Calculated properties

A neutral interstitial H atom in As₂GaIn₅P₄ (P3m1, #156) (36-site supercell) was studied in r2SCAN, where its theoretical widest gap near the Fermi level equals 0.409 eV and its theoretical gap between filled and empty levels equals 0.000 eV.

Within PBEsol, an Ag₂Cr₂Se₆Ti(101̄0) slab (P3̄1m, #162) (5.4 Å slab) is found to have a density of states within about 0.2 eV of the Fermi level of 0.414 states/eV per atom, a spin polarisation near the Fermi level of 57.40 % and a largest spin moment on one atom of 1.320 μB.

Ag₆Au₂Fe (P1̄, #2) was studied in HSE06, where its net magnetic moment equals 0.39 μB per atom.

Within PBEsol, Zn on the Cu site in BaCu₂MgSi₂ (P3̄m1, #164) (25% Zn-doped) is found to have a density of states within about 0.4 eV of the Fermi level of 0.394 states/eV per atom.